Compound, Symmetry, observed, Theory, Remark, Highest Γ-point phonon frequency [cm-1]
tetragonal CsN3, I4/mcm, "highest zone-centre phonon = 2022 cm⁻¹ (azide antisymmetric stretch (nu3), infrared active)", DFT (r2SCAN), without LO-TO splitting, 2090